DFT results

Compound; Space group; Method; Photon energy hν at the 1 per micron onset of direct absorption [eV]; Calculated absorption onset relative to the band gap [eV]; Photon energy hν at the 10 per micron onset of direct absorption [eV]; Linear absorption coefficient (direct transitions, 589 nm) [per μm]; Limiting efficiency of a 0.5-micrometre-thick solar cell based on the direct absorption spectrum [%]
Li7 O6 Pa1; P1; r2SCAN shifted to the HSE06 gap; 5.72; 0.19; 6.46; 0.00; 0.0
K2TeCl4; I4/mmm; r2SCAN+rVV10 shifted to the HSE06 gap; 3.21; 0.28; 4.66; 0.00; 2.2